DFT results

Task: estimate the Stillinger-Weber (force field) result for Cd$_{3}$SeTe$_{2}$ [Cm, #8] (Cm order with 44% unlike pairs).
Answer: E$_{rel}$ (reference: Cm ordering, 39% unlike pairs) 1.835 meV/atom

Task: estimate the r2SCAN meta-GGA result for GaAl$_{2}$As$_{3}$ [Cm, #8].
Answer: E$_{rel}$ (reference: Cm ordering, 39% unlike pairs) 0.923 meV/atom